With DFT-r2SCAN, we obtain for rhombohedral BaTa2O3(PO4)2 (R-3m) an electric field gradient Vzz at Ba of -1.81 ×10²¹ V/m², an EFG asymmetry parameter η at the Ba site of 0.00, a modulus of the barium nuclear quadrupole coupling e²Qq/h of 10.3 MHz, a Ba NQR frequency ν_NQR (highest line) of 5.17 MHz, an electric field gradient Vzz at Ta of -6.66 ×10²¹ V/m² and an EFG asymmetry parameter η at the Ta site of 0.00.

With r2SCAN shifted to the HSE06 gap, we obtain for monoclinic Ba3SrN2F2 (Cm) a theoretical E_onset − Eg of 0.12 eV, an absorption threshold for vertical transitions at α = 10 μm⁻¹ of 3.15 eV, a direct-transition absorption coefficient α(589 nm) of 0.00 per μm and an ideal solar cell efficiency for a 0.5 μm thick absorber with direct absorption only of 16.2 %.